Calculated properties

| Crystal | Space group | System | Method | Remark | Result | measured |
|---|---|---|---|---|---|---|
| Zr6Ga2Al | - | (10-10) thin film, about 13 Å thick (on the ordered crystal's own axes) | WC | - | near-Fermi-level density of states (DOS, window half-width ≈ 0.2 eV) 1.426 states/eV per atom | - |
| U3ReO12 | Im-3m, cubic | - | HISS | doubtful: it includes the strain energy of another functional's geometry | enthalpy of mixing ΔH_mix from the Pm-3m end members UO3 and ReO3 106.2 meV/atom | - |
| CaMgSbI | R-3m, rhombohedral | freestanding sheet, 1 layer | HSE06+D3 | - | computed lowest direct bandgap 2.743 eV; orientationally averaged effective hole mass (harmonic average) 0.294 mₑ | - |
| TaAsTe | Immm | (001) surface, 12.9 Å film | MS0 | - | work function Φ 4.76 eV | - |
| WMoSSe3 | Pm | - | PET-MAD-S 1.6+D3(BJ) (machine-learned potential) | without LO-TO splitting | ω_max(Γ) 399 1/cm | - |
| chalcopyrite-type CuPN2 | - | Te atom occupying a Cu lattice site, 1 in 8 | PBE0 | - | computed maximum gap around the Fermi energy 1.685 eV; computed E_LUMO − E_HOMO 1.685 eV; total magnetization of the cell 1 μ_B; maximum atom-resolved spin moment 0.199 μ_B | - |
| FePtCo2Mn8 | Pm, monoclinic | - | PBEsol | doubtful | average volume per atom 11.0 Å³/atom | - |
| V2Ir3Al | P4/mmm | Cd substituting for Al, 1 in 4 | r2SCAN+SOC | doubtful | substitution energy E_sub 2.91 eV | - |
| BaMoO4 | I4_1/amd, tetragonal | - | DD-RSH-CAM | - | computed maximum gap around the Fermi energy 7.740 eV; computed E_LUMO − E_HOMO 7.740 eV | BaMoO4 (scheelite, I41/a): optical gap = 4.47 eV (powder, ball-milled 30 min at 850 rpm, crystallite size 27 nm, UV-Vis absorption) |
| La10ZnAgPb6 | P-31m, trigonal | - | SevenNet-0 (machine-learned potential) | doubtful: the cell and its end members may not have kept one structure | enthalpy of mixing ΔH_mix from the P63/mcm end members La5ZnPb3 and La5AgPb3 0.927 meV/atom | - |
| MgGa | P-1, triclinic | Sn atom occupying a Ga lattice site, 1 in 16 | LDA | - | near-Fermi-level density of states (DOS, window half-width ≈ 0.4 eV) 0.304 states/eV per atom | - |
| Sc2VRh5B2 | P4/mbm, tetragonal | - | HSE06 | - | near-Fermi-level density of states (DOS, window half-width ≈ 0.4 eV) 0.160 states/eV per atom; DOS spin polarization near EF 17.64 %; maximum atom-resolved spin moment 1.682 μ_B | - |
| Rh4PtGa5 | P4/mmm, tetragonal | (110) facet, 4.1 Å film | r2SCAN | doubtful | near-Fermi-level density of states (DOS, window half-width ≈ 0.2 eV) 0.459 states/eV per atom | - |
| Ag3Al5 | P4mm | Ge substituting for Al (site 5 of 5), 1 in 20 | HSEsol | - | near-Fermi-level density of states (DOS, window half-width ≈ 0.4 eV) 0.288 states/eV per atom | - |
| Ti3B4 | C2/m | In substituting for Ti (7-fold site), 1 in 15 | r2SCAN | - | a-axis lattice constant 4.465 angstrom; b 13.81 angstrom; lattice parameter c 3.040 angstrom; average nearest-neighbor distance at the 7-coordinate dopant site 2.488 angstrom; change in cell volume per atom 1.335 % | - |
| γ-PdCl2 | P21/c | sheet, 1 layer | rVV10 | - | conduction band minimum below the vacuum level 5.69 eV | - |